Simulation summary

formula; case; functional; remark; result
hydrogenated amorphous carbon (a-C:H) with 36% H (modelled as C96H54); one triplet O2 molecule, at one cell's bottleneck, in a ring of 21 C atoms, centred 1.44 Å from the nearest atom of the undisturbed glass, closest contact O to H 1.94 Å; r²SCAN+rVV10; "not checked against measurements; the glass is a bond-switching model; the search can miss sites where the gas takes an electron or reacts"; "Ea for permeation (highest transition state on the easiest route through the glass vs. the free gas) 0.95 eV; ΔZPE (permeation barrier) 0.04 eV"
OSG (SiCOH) with one methyl group per three Si atoms (modeled as Si₃₀C₁₀O₅₅H₃₀); one triplet O2 molecule, at the bottleneck in one periodic cell, closest contact 2.37 Å between O of the gas and H of the glass, opening centred 1.77 Å from the nearest atom of the undisturbed structure; rev-vdW-DF2 on r²SCAN+rVV10 geometries; "not checked against measurements; the glass is a bond-switching model; the search can miss sites where the gas takes an electron or reacts"; "Ea for permeation (highest transition state on the easiest route through the glass vs. the free gas) 0.28 eV; bottleneck energy of the easiest diffusion path through the glass, relative to the most stable site 0.48 eV"
threefold-coordinated (sp²) amorphous BN; one H2 molecule, closest guest–host pair H···N at 1.98 Å, in one cell's bottleneck, bounded by a ring of 7 B plus 7 N and centred 1.66 Å from the nearest atom of the glass without the guest; PBE0-D3(BJ) on r²SCAN+rVV10 geometries; "not checked against measurements; the glass is a bond-switching model; bonds of the glass change; for the intact gas, which may also react with the glass"; "Ea for permeation (highest transition state on the easiest route through the glass vs. the free gas) 1.29 eV; bottleneck energy of the easiest diffusion path through the glass, relative to the most stable site 1.47 eV"
non-crystalline HfO₂; one H2 molecule, at the bottleneck in one periodic cell, closest contact 1.70 Å between H of the gas and O of the glass, opening centred 1.46 Å from the nearest atom of the undisturbed structure; r²SCAN on r²SCAN+rVV10 geometries; "not checked against measurements; a learned potential made the glass; bonds of the glass change; for the intact gas, which may also react with the glass; the gas reacts beyond the saddle; a lower path may be missing"; "Ea for permeation (highest transition state on the easiest route through the glass vs. the free gas) 2.64 eV; bottleneck energy of the easiest diffusion path through the glass, relative to the most stable site 1.94 eV"
densified a-SiO₂; one Xe atom; rev-vdW-DF2 on r²SCAN+rVV10 geometries; "not checked against measurements; the glass is a bond-switching model"; "median permeation barrier over 5 cells (highest point on the lowest-barrier path through the glass, relative to the free gas) 4.39 eV; diffusion energy barrier ΔE_diff (top of the easiest pathway through the glass, with the lowest-energy site as zero), median value for 5 cells 3.58 eV"
non-crystalline Si₃N₄; one H2 molecule, at the bottleneck in one periodic cell, closest contact 1.89 Å between H of the gas and N of the glass, opening centred 1.76 Å from the nearest atom of the undisturbed structure; r²SCAN+rVV10; "not checked against measurements; a learned potential made the glass; for the intact gas, which may also react with the glass; the gas reacts beyond the saddle"; "Ea for permeation (highest transition state on the easiest route through the glass vs. the free gas) 2.74 eV; bottleneck energy of the easiest diffusion path through the glass, relative to the most stable site 2.73 eV; ΔZPE (permeation barrier) 0.26 eV"
phosphosilicate glass (P/Si molar ratio 0.125, simulated as Si₃₂P₄O₇₄); one CH4 molecule; PBE0-D3(BJ) on r²SCAN+rVV10 geometries; "not checked against measurements; the glass is a bond-switching model; in some cells the gas only turns or shifts at the saddle, or counted from a lower form of the glass, or one of the path's saddles is unconfirmed, so the barrier may be too low"; "median permeation barrier over 5 cells (highest point on the lowest-barrier path through the glass, relative to the free gas) 1.28 eV; diffusion energy barrier ΔE_diff (top of the easiest pathway through the glass, with the lowest-energy site as zero), median value for 5 cells 1.59 eV"
amorphous Si₂₈B₆P₄O₇₅ (BPSG, 3 B : 2 P : 14 Si); one triplet O2 molecule; PBE0-D3(BJ) on r²SCAN+rVV10 geometries; "not checked against measurements; the glass is a bond-switching model; the search can miss sites where the gas takes an electron or reacts"; "median permeation barrier over 5 cells (highest point on the lowest-barrier path through the glass, relative to the free gas) 0.69 eV; diffusion energy barrier ΔE_diff (top of the easiest pathway through the glass, with the lowest-energy site as zero), median value for 5 cells 0.83 eV"
amorphous SiCN:H with a hydrogen content of 39 at.% (simulation cell Si₃₆N₂₂C₂₈H₅₄); one Xe atom, bottleneck ring of one model cell (12 Si, 5 C, 7 N), center-to-nearest-atom distance 1.47 Å in the undisturbed glass, minimum contact distance 2.54 Å (Xe···H); r²SCAN on r²SCAN+rVV10 geometries; "not checked against measurements; the glass is a bond-switching model"; "Ea for permeation (highest transition state on the easiest route through the glass vs. the free gas) 3.50 eV; bottleneck energy of the easiest diffusion path through the glass, relative to the most stable site 3.54 eV"
non-crystalline Si₄O₅N₂; one CO molecule; PBE0-D3(BJ) on r²SCAN+rVV10 geometries; "not checked against measurements; a learned potential made the glass; for the intact gas, which may also react with the glass"; median permeation barrier over 5 cells (highest point on the lowest-barrier path through the glass, relative to the free gas) 1.64 eV
fluorosilicate glass (SiOF) with 7 atomic percent fluorine (model composition Si₃₆F₈O₆₈); one HF molecule; PBE0-D3(BJ) on r²SCAN+rVV10 geometries; "not checked against measurements; the glass is a bond-switching model; in some cells the gas only turns or shifts at the saddle"; "median permeation barrier over 5 cells (highest point on the lowest-barrier path through the glass, relative to the free gas) 0.00 eV; diffusion energy barrier ΔE_diff (top of the easiest pathway through the glass, with the lowest-energy site as zero), median value for 5 cells 0.36 eV"
amorphous Al2O3; one He atom; rev-vdW-DF2 on r²SCAN+rVV10 geometries; "not checked against measurements; a learned potential made the glass"; "median permeation barrier over 5 cells (highest point on the lowest-barrier path through the glass, relative to the free gas) 1.61 eV; diffusion energy barrier ΔE_diff (top of the easiest pathway through the glass, with the lowest-energy site as zero), median value for 5 cells 1.44 eV"
organosilicate glass (SiCOH) with CH2 as a quarter of its bridges (modelled as Si32C16O48H32); one H2 molecule, at one cell's bottleneck, in a ring of 8 Si, 2 C and 6 O atoms, centred 1.54 Å from the nearest atom of the undisturbed glass, closest contact H to H 2.17 Å; r²SCAN+rVV10; "not checked against measurements; the glass is a bond-switching model; the top is approximate, as no saddle converged"; "Ea for permeation (highest transition state on the easiest route through the glass vs. the free gas) 0.23 eV; bottleneck energy of the easiest diffusion path through the glass, relative to the most stable site 0.35 eV; ΔZPE (permeation barrier) 0.09 eV"
non-crystalline Ta₂O₅; one N2 molecule, at the bottleneck in one periodic cell, closest contact 2.43 Å between N of the gas and O of the glass, opening centred 2.17 Å from the nearest atom of the undisturbed structure; r²SCAN+rVV10; "not checked against measurements; a learned potential made the glass; what the saddle joins is unconfirmed; the top is approximate, as no saddle converged"; "Ea for permeation (highest transition state on the easiest route through the glass vs. the free gas) 2.58 eV; bottleneck energy of the easiest diffusion path through the glass, relative to the most stable site 2.35 eV; ΔZPE (permeation barrier) 0.07 eV"
a-SiOC (9 at.% C, H-free, Si₄₂C₁₀O₆₄ supercell); one H2O molecule, closest guest–host pair H···O at 1.71 Å, in one cell's bottleneck, bounded by a ring of 9 Si plus 9 O and centred 2.36 Å from the nearest atom of the glass without the guest; r²SCAN on r²SCAN+rVV10 geometries; "not checked against measurements; the glass is a bond-switching model; for the intact gas, which may also react with the glass"; "Ea for permeation (highest transition state on the easiest route through the glass vs. the free gas) 0.18 eV; bottleneck energy of the easiest diffusion path through the glass, relative to the most stable site 0.85 eV"
amorphous SiC:H with a hydrogen content of 42 at.% (simulation cell Si₄₀C₄₄H₆₀); one NO molecule, diffusion bottleneck in one simulation cell, ring of 9 Si + 9 C, center 1.84 Å from the nearest unperturbed host atom, closest contact d(N–H) = 1.84 Å; rev-vdW-DF2 on r²SCAN+rVV10 geometries; "not checked against measurements; the glass is a bond-switching model; the search can miss sites where the gas takes an electron or reacts; for the intact gas, which may also react with the glass"; "Ea for permeation (highest transition state on the easiest route through the glass vs. the free gas) 1.38 eV; bottleneck energy of the easiest diffusion path through the glass, relative to the most stable site 1.76 eV"
non-crystalline HfSiO₄; one H2O molecule, at the bottleneck in one periodic cell, closest contact 1.70 Å between H of the gas and O of the glass, opening centred 1.37 Å from the nearest atom of the undisturbed structure; r²SCAN+rVV10; "not checked against measurements; a learned potential made the glass; bonds of the glass change; for the intact gas, which may also react with the glass; the barrier is only a lower bound for its path"; "Ea for permeation (highest transition state on the easiest route through the glass vs. the free gas) 0.32 eV; bottleneck energy of the easiest diffusion path through the glass, relative to the most stable site 1.59 eV; ΔZPE (permeation barrier) 0.12 eV"
amorphous SiOCN with 11% H (modelled as Si40O40N18C10H14); one N2 molecule, at one cell's bottleneck, in a ring of 8 Si, 1 C, 2 N and 5 O atoms, centred 2.14 Å from the nearest atom of the undisturbed glass, closest contact N to H 2.38 Å; r²SCAN+rVV10; "not checked against measurements; the glass is a bond-switching model; for the intact gas, which may also react with the glass"; "Ea for permeation (highest transition state on the easiest route through the glass vs. the free gas) 0.29 eV; bottleneck energy of the easiest diffusion path through the glass, relative to the most stable site 0.57 eV; ΔZPE (permeation barrier) 0.05 eV"
amorphous SiCN:H with a hydrogen content of 21 at.% (simulation cell Si₄₆N₃₂C₂₆H₂₈); one NH3 molecule, one simulation cell's bottleneck, Si9C3N6 ring, centered 1.9 Å from the closest atom of the pristine glass, closest contact H···H = 1.66 Å; r²SCAN+rVV10; "not checked against measurements; the glass is a bond-switching model; for the intact gas, which may also react with the glass"; "Ea for permeation (highest transition state on the easiest route through the glass vs. the free gas) 1.25 eV; bottleneck energy of the easiest diffusion path through the glass, relative to the most stable site 1.98 eV; ΔZPE (permeation barrier) 0.12 eV"
amorphous SiO2 with one OH group to six Si (modelled as Si36O75H6); one HF molecule, at one cell's bottleneck, in a ring of 9 Si and 9 O atoms, centred 2.63 Å from the nearest atom of the undisturbed glass, closest contact H to O 1.72 Å; rev-vdW-DF2 on r²SCAN+rVV10 geometries; "not checked against measurements; the glass is a bond-switching model; a lower path may be missing"; "Ea for permeation (highest transition state on the easiest route through the glass vs. the free gas) -0.23 eV; bottleneck energy of the easiest diffusion path through the glass, relative to the most stable site 0.41 eV"
amorphous ZrO2; one H2 molecule, at one cell's bottleneck, in a ring of 4 Zr and 4 O atoms, centred 0.8 Å from the nearest atom of the undisturbed glass, closest contact H to O 1.92 Å; r²SCAN+rVV10; "not checked against measurements; a learned potential made the glass; bonds of the glass change; for the intact gas, which may also react with the glass"; "Ea for permeation (highest transition state on the easiest route through the glass vs. the free gas) 2.02 eV; bottleneck energy of the easiest diffusion path through the glass, relative to the most stable site 1.97 eV; ΔZPE (permeation barrier) 0.18 eV"
a-Si:H with C_H = 10 at.% (simulation cell: H₁₂Si₁₀₈); one CH4 molecule, at the bottleneck in one periodic cell, closest contact 2.10 Å between H of the gas and Si of the glass, opening centred 1 Å from the nearest atom of the undisturbed structure; r²SCAN on r²SCAN+rVV10 geometries; "not checked against measurements; a learned potential made the glass; bonds of the glass change; what the saddle joins is unconfirmed; the barrier is only a lower bound for its path; one of the path's saddles is unconfirmed, so the barrier may be too low; a lower path may be missing"; "Ea for permeation (highest transition state on the easiest route through the glass vs. the free gas) 5.15 eV; bottleneck energy of the easiest diffusion path through the glass, relative to the most stable site 5.17 eV"
porous organosilica glass (SiCOH) with Me/Si = 2/3 (simulation cell: Si₂₇C₁₈O₄₅H₅₄); one CO molecule, at the bottleneck in one periodic cell, closest contact 2.77 Å between C of the gas and H of the glass, opening centred 2.83 Å from the nearest atom of the undisturbed structure; r²SCAN+rVV10; "not checked against measurements; the glass is a bond-switching model; the top is approximate, as no saddle converged"; "Ea for permeation (highest transition state on the easiest route through the glass vs. the free gas) -0.14 eV; bottleneck energy of the easiest diffusion path through the glass, relative to the most stable site 0.14 eV; ΔZPE (permeation barrier) 0.01 eV"
a-SiBCN containing 8 at.% H (Si₂₈B₂₄N₅₄C₈H₁₀ cell); one He atom, single-cell bottleneck in a ring containing 4 silicon, 3 boron and 7 nitrogen atoms, center-to-nearest-atom distance 2.01 Å in the pristine glass, closest approach 2.16 Å between He and N; r²SCAN on r²SCAN+rVV10 geometries; "not checked against measurements; the glass is a bond-switching model"; "Ea for permeation (highest transition state on the easiest route through the glass vs. the free gas) 0.92 eV; bottleneck energy of the easiest diffusion path through the glass, relative to the most stable site 0.91 eV"
non-crystalline TiO₂; one H2 molecule, closest guest–host pair H···O at 2.03 Å, in one cell's bottleneck, bounded by a ring of 5 Ti plus 5 O and centred 1.67 Å from the nearest atom of the glass without the guest; r²SCAN on r²SCAN+rVV10 geometries; "not checked against measurements; a learned potential made the glass; for the intact gas, which may also react with the glass"; "Ea for permeation (highest transition state on the easiest route through the glass vs. the free gas) 1.33 eV; bottleneck energy of the easiest diffusion path through the glass, relative to the most stable site 1.22 eV"